Pa6NpN12 (space group #148)
functional: r2SCAN meta-GGA
magnetization M: 0.00 μB/atom

YMoFe (space group R-3m)
functional: r2SCAN meta-GGA
magnetization M: 0.38 μB/atom

MnWO3 (space group #148)
functional: r2SCAN+U
magnetization M: 0.60 μB/atom

MnCo2Ga3 (space group #123)
functional: r2SCAN meta-GGA
magnetization M: 0.00 μB/atom